Calculated properties

[HSE06 (partly with r2SCAN force constants) + T-matrix and Boltzmann transport] zinc monoxide (ZnO), scandium atom occupying a zinc lattice site, charge +1, no free-carrier scattering, 1e20 defects/cm³, averaged over directions (remark: the same calculation in r2SCAN missed its lab check on dopants that give free carriers; the defect's scattering is probably a little low): lattice thermal conductivity suppression (1 − κ_L/κ_L,0) at 300 K = 12 %, additional thermal resistivity at 300 K = 2.6 m K/kW
[r2SCAN + T-matrix and Boltzmann transport] ZnInGaO4 in R3m, Pt on In's site, ordered model, charge +1, no free-carrier scattering, 1e20 defects/cm³, averaged over directions (remark: this method missed its lab check on dopants that give free carriers; the defect's scattering is probably a little low; the real, disordered material conducts heat much less well; probably a little high, from the phonon mesh): lattice thermal conductivity suppression (1 − κ_L/κ_L,0) at 300 K = 8.6 %, additional thermal resistivity at 300 K = 3.8 m K/kW